Simulation summary

LiTiPtTl intermetallic in F-43m; PBEsol; bulk modulus: 132 GPa
Y₅AsSb₄ in I4/mmm; PBEsol; bulk modulus: 68 GPa
K₂TiWN₄ (potassium titanium tungsten nitride) in I-4; MACE-MPA-0 (machine-learned potential); bulk modulus: 46 GPa
cubic KTaO₃, P4mm before relaxation; PET-OMAD-S (machine-learned potential); bulk modulus: 193 GPa; vs measured: bulk modulus 235 GPa (cubic perovskite, adiabatic)
Li₆AsO₅I in F-43m; SevenNet-l3i5 (machine-learned potential); bulk modulus: 54 GPa
Be2TeSe in Cmmm; PET-MAD-S 1.6 (machine-learned potential); bulk modulus: 59 GPa
HfTiMo₂Si₄ (hafnium titanium molybdenum silicide) in Pm; PBEsol; bulk modulus: 187 GPa
MgCd₂HgO₄ (magnesium cadmium mercury oxide) in R3m; PET-OMat-S (machine-learned potential); bulk modulus: 89 GPa
InAl₃N₂As₂ in P3m1; MACE-MPA-0 (machine-learned potential); bulk modulus: 92 GPa
Sn₅GeC₄ in Imm2; PET-MAD-S 1.6 (machine-learned potential); bulk modulus: 106 GPa
SrCuBi intermetallic in I4₁md; PBEsol; bulk modulus: 48 GPa
MgIn₂GeN₄ in I-42m; PET-OMAD-S (machine-learned potential); bulk modulus: 139 GPa
HfCuIn intermetallic in Immm; PET-OMAD-S (machine-learned potential) (remark: doubtful: the cell is unstable against strain in DFT); bulk modulus: 109 GPa
PrMn₂SiGe in Cmcm; MACE-MPA-0 (machine-learned potential); bulk modulus: 87 GPa
BaSr₂Sc₄O₉ (barium strontium scandium oxide) in R-3m; PBEsol; bulk modulus: 128 GPa
Rh₂CuInB (rhodium copper indium boride) in P4/mmm; PBEsol; bulk modulus: 195 GPa
TaMoIr₂ intermetallic in Cmmm; PET-OMAD-S (machine-learned potential); bulk modulus: 304 GPa
Cd₂SiGePAs₃ in P1; PET-OMat-S (machine-learned potential); bulk modulus: 57 GPa
Ba₄PC in P2/m; MACE-MPA-0 (machine-learned potential); bulk modulus: 13 GPa
Ti6Ga2P in P-62m; PET-OMat-S (machine-learned potential); bulk modulus: 128 GPa
La₂Y₂PSbBi₂ in P2/m; PET-MAD-S 1.6 (machine-learned potential); bulk modulus: 52 GPa
CaCdO2 in R-3m; PBEsol; bulk modulus: 129 GPa
FePt₄Ni₄ intermetallic in I4/mmm; MACE-MPA-0 (machine-learned potential); bulk modulus: 226 GPa
MgGa₂TeSe₃ in P1; r2SCAN; bulk modulus: 36 GPa